DFT (r2SCAN) gives Sr2Ni5Sn4 (C2/m) a 4d-projected local density of states at the Fermi level per eV per strontium atom of 0.32, a 3d-projected local density of states at the Fermi level per eV per nickel atom of 0.52, a 5s-projected local density of states at the Fermi level per eV per tin atom of 0.039 and a 5p-projected local density of states at the Fermi level per eV per tin atom of 0.34.
DFT (r2SCAN) gives PtCu4Zn3 (Pmma) a 5d-projected local density of states at the Fermi level per eV per platinum atom of 0.25, a 3d-projected local density of states at the Fermi level per eV per copper atom of 0.093 and a 3d-projected local density of states at the Fermi level per eV per zinc atom of 0.008.
DFT (r2SCAN) predicts that NdScSi (I4/mmm) has a 5d-projected local density of states at the Fermi level per eV per neodymium atom of 0.50, a 3d-projected local density of states at the Fermi level per eV per scandium atom of 0.80 and a 3p-projected local density of states at the Fermi level per eV per silicon atom of 0.10.
DFT (r2SCAN) predicts that Er3Cu4Ge4 (Immm) has a 5d-projected local density of states at the Fermi level per eV per erbium atom of 0.30, a 3d-projected local density of states at the Fermi level per eV per copper atom of 0.080, a 4s-projected local density of states at the Fermi level per eV per germanium atom of 0.011 and a 4p-projected local density of states at the Fermi level per eV per germanium atom of 0.16.
DFT (r2SCAN) gives La2Au5Zn5 (Pmmm) a 5d-projected local density of states at the Fermi level per eV per lanthanum atom of 1.34, a 4f-projected local density of states at the Fermi level per eV per lanthanum atom of 0.13, a 5d-projected local density of states at the Fermi level per eV per gold atom of 0.091 and a 3d-projected local density of states at the Fermi level per eV per zinc atom of 0.008.
DFT (r2SCAN) gives Ti5Au2Al (I4/mmm) a 3d-projected local density of states at the Fermi level per eV per titanium atom of 0.63, a 5d-projected local density of states at the Fermi level per eV per gold atom of 0.081 and a 3p-projected local density of states at the Fermi level per eV per aluminum atom of 0.092.
r²SCAN+rVV10 gives Rb3K2BaBr6 (C2/m) a 5d-projected local density of states at the Fermi level per eV per barium atom of 1.87 and a 4p-projected local density of states at the Fermi level per eV per bromine atom of 0.026.
DFT (r2SCAN) gives Zr3Ag2 (I4/mmm) a 4d-projected local density of states at the Fermi level per eV per zirconium atom of 0.80 and a 4d-projected local density of states at the Fermi level per eV per silver atom of 0.063.
r²SCAN+rVV10 gives La6MgTe8 (Fm-3m) a 5d-projected local density of states at the Fermi level per eV per lanthanum atom of 0.62, a 4f-projected local density of states at the Fermi level per eV per lanthanum atom of 0.13, a 5s-projected local density of states at the Fermi level per eV per tellurium atom of 0.002 and a 5p-projected local density of states at the Fermi level per eV per tellurium atom of 0.040.
DFT (r2SCAN) predicts that LiAcAgGe2 (I-4m2) has a 6d-projected local density of states at the Fermi level per eV per actinium atom of 0.41, a 5f-projected local density of states at the Fermi level per eV per actinium atom of 0.080, a 4d-projected local density of states at the Fermi level per eV per silver atom of 0.056, a 4s-projected local density of states at the Fermi level per eV per germanium atom of 0.015 and a 4p-projected local density of states at the Fermi level per eV per germanium atom of 0.33.
r²SCAN+rVV10 gives Y8Pt3PTe4 (R-3m) a 4d-projected local density of states at the Fermi level per eV per yttrium atom of 1.05, a 5d-projected local density of states at the Fermi level per eV per platinum atom of 0.12, a 3p-projected local density of states at the Fermi level per eV per phosphorus atom of 0.14, a 5s-projected local density of states at the Fermi level per eV per tellurium atom of 0.013 and a 5p-projected local density of states at the Fermi level per eV per tellurium atom of 0.12.
DFT (r2SCAN) predicts that Sc4SbAsTe2 (P2/m) has a 5p-projected local density of states at the Fermi level per eV per tellurium atom of 0.079.
DFT (r2SCAN) gives TmPtP (P-6m2) a 5d-projected local density of states at the Fermi level per eV per thulium atom of 0.48, a 5d-projected local density of states at the Fermi level per eV per platinum atom of 0.17 and a 3p-projected local density of states at the Fermi level per eV per phosphorus atom of 0.19.
r²SCAN+rVV10 gives PtSbTe4 (P2/m) a 5d-projected local density of states at the Fermi level per eV per platinum atom of 0.23, a 5s-projected local density of states at the Fermi level per eV per antimony atom of 0.20, a 5p-projected local density of states at the Fermi level per eV per antimony atom of 0.10, a 5s-projected local density of states at the Fermi level per eV per tellurium atom of 0.015 and a 5p-projected local density of states at the Fermi level per eV per tellurium atom of 0.41.
DFT (r2SCAN) gives BaLaAg4 (Pmmm) a 5d-projected local density of states at the Fermi level per eV per barium atom of 0.94, a 5d-projected local density of states at the Fermi level per eV per lanthanum atom of 1.83, a 4f-projected local density of states at the Fermi level per eV per lanthanum atom of 0.19 and a 4d-projected local density of states at the Fermi level per eV per silver atom of 0.043.
DFT (r2SCAN) predicts that Ta2NiB2 (Immm) has a 5d-projected local density of states at the Fermi level per eV per tantalum atom of 0.53, a 3d-projected local density of states at the Fermi level per eV per nickel atom of 0.70 and a 2p-projected local density of states at the Fermi level per eV per boron atom of 0.14.
DFT (r2SCAN) gives ZrSb2 (I4/mcm) a 4d-projected local density of states at the Fermi level per eV per zirconium atom of 0.20, a 5s-projected local density of states at the Fermi level per eV per antimony atom of 0.003 and a 5p-projected local density of states at the Fermi level per eV per antimony atom of 0.081.
DFT (r2SCAN) gives Ti2Cu (I4/mmm) a 3d-projected local density of states at the Fermi level per eV per titanium atom of 0.38 and a 3d-projected local density of states at the Fermi level per eV per copper atom of 0.059.
r²SCAN+U gives Fe3V5O16 (P2) a 3d-projected local density of states at the Fermi level per eV per iron atom of 0.008, a 3d-projected local density of states at the Fermi level per eV per vanadium atom of 0.036 and a 2p-projected local density of states at the Fermi level per eV per oxygen atom of 0.004.
DFT (r2SCAN) gives Mg6Al7 (R-3m) a 3p-projected local density of states at the Fermi level per eV per aluminum atom of 0.33.
DFT (r2SCAN) gives Y6Au2Se3S (C2/m) a 4d-projected local density of states at the Fermi level per eV per yttrium atom of 0.69, a 5d-projected local density of states at the Fermi level per eV per gold atom of 0.089, a 4p-projected local density of states at the Fermi level per eV per selenium atom of 0.085 and a 3p-projected local density of states at the Fermi level per eV per sulfur atom of 0.047.
DFT (r2SCAN) predicts that Rh2SbO6 (P42/mnm) has a 4d-projected local density of states at the Fermi level per eV per rhodium atom of 0.52, a 5s-projected local density of states at the Fermi level per eV per antimony atom of 0.002, a 5p-projected local density of states at the Fermi level per eV per antimony atom of 0.017 and a 2p-projected local density of states at the Fermi level per eV per oxygen atom of 0.13.
DFT (r2SCAN) predicts that Sc2HfNbO (P4/mmm) has a 3d-projected local density of states at the Fermi level per eV per scandium atom of 0.37, a 5d-projected local density of states at the Fermi level per eV per hafnium atom of 0.45, a 4d-projected local density of states at the Fermi level per eV per niobium atom of 1.23 and a 2p-projected local density of states at the Fermi level per eV per oxygen atom of 0.009.
DFT (r2SCAN) gives YAu3In (Pmmn) a 4d-projected local density of states at the Fermi level per eV per yttrium atom of 0.65, a 5d-projected local density of states at the Fermi level per eV per gold atom of 0.071, a 5s-projected local density of states at the Fermi level per eV per indium atom of 0.076 and a 5p-projected local density of states at the Fermi level per eV per indium atom of 0.44.
DFT (r2SCAN) predicts that CaTiPt (P4/nmm) has a 3d-projected local density of states at the Fermi level per eV per calcium atom of 0.48, a 3d-projected local density of states at the Fermi level per eV per titanium atom of 1.15 and a 5d-projected local density of states at the Fermi level per eV per platinum atom of 0.13.
DFT (r2SCAN) predicts that Ru5Pt (Amm2) has a 4d-projected local density of states at the Fermi level per eV per ruthenium atom of 0.73 and a 5d-projected local density of states at the Fermi level per eV per platinum atom of 0.46.
r²SCAN+rVV10 predicts that Rb2SnI5 (Cm) has a 5s-projected local density of states at the Fermi level per eV per tin atom of 0.44, a 5p-projected local density of states at the Fermi level per eV per tin atom of 0.045 and a 5p-projected local density of states at the Fermi level per eV per iodine atom of 0.24.
DFT (r2SCAN) predicts that SrAgZn2Ge (Imm2) has a 4d-projected local density of states at the Fermi level per eV per strontium atom of 0.50, a 4d-projected local density of states at the Fermi level per eV per silver atom of 0.046, a 3d-projected local density of states at the Fermi level per eV per zinc atom of 0.008, a 4s-projected local density of states at the Fermi level per eV per germanium atom of 0.035 and a 4p-projected local density of states at the Fermi level per eV per germanium atom of 0.36.
DFT (r2SCAN) predicts that La2CuZn3Ga4 (P-4m2) has a 5d-projected local density of states at the Fermi level per eV per lanthanum atom of 0.63, a 4f-projected local density of states at the Fermi level per eV per lanthanum atom of 0.084, a 3d-projected local density of states at the Fermi level per eV per copper atom of 0.12, a 3d-projected local density of states at the Fermi level per eV per zinc atom of 0.015, a 4s-projected local density of states at the Fermi level per eV per gallium atom of 0.038 and a 4p-projected local density of states at the Fermi level per eV per gallium atom of 0.34.
DFT (r2SCAN) gives CaMnCoP2 (I-4m2) a 3d-projected local density of states at the Fermi level per eV per calcium atom of 0.18, a 3d-projected local density of states at the Fermi level per eV per manganese atom of 0.49, a 3d-projected local density of states at the Fermi level per eV per cobalt atom of 0.44 and a 3p-projected local density of states at the Fermi level per eV per phosphorus atom of 0.14.
DFT (r2SCAN) gives La3NiAl3Si2 (P-62m) a 5d-projected local density of states at the Fermi level per eV per lanthanum atom of 0.57, a 4f-projected local density of states at the Fermi level per eV per lanthanum atom of 0.063, a 3d-projected local density of states at the Fermi level per eV per nickel atom of 0.68, a 3p-projected local density of states at the Fermi level per eV per aluminum atom of 0.26 and a 3p-projected local density of states at the Fermi level per eV per silicon atom of 0.19.
DFT (r2SCAN) gives Zr3Mn2Rh (P4/mmm) a 4d-projected local density of states at the Fermi level per eV per zirconium atom of 0.77, a 3d-projected local density of states at the Fermi level per eV per manganese atom of 0.83 and a 4d-projected local density of states at the Fermi level per eV per rhodium atom of 0.42.